Simulation summary

r²SCAN on r²SCAN+rVV10 geometries predicts that the reaction Si-O + H2O → Si-OH + H-O of one molecule with one Si-O bond in amorphous Na2Si2O5 (at one 1.57 Å bond picked for a low transition state, with the attacked Si bonded to 4 O, and the leaving O to 1 Si and 3 Na at angles of 92°, 100° and 147° to the bond) (remark: the same calculation in r2SCAN+rVV10 missed its lab check on reaction energies; a learned potential made the glass; other bonds change too; the search is unsure in glasses with a metal; the attacked bond doesn't fully break) has a reaction energy (from the free gas and the empty glass, negative if favourable) of -0.62 eV.